MnRuIr4 [#10]
functional: PBEsol
a-axis lattice constant: 4.627 Å
unit cell dimension b: 2.684 Å
c lattice constant: 6.536 Å
mass density: 18.92 g cm⁻³
mean nearest-neighbor separation: 2.616 Å
lattice angle β of the conventional cell: 90.25 degrees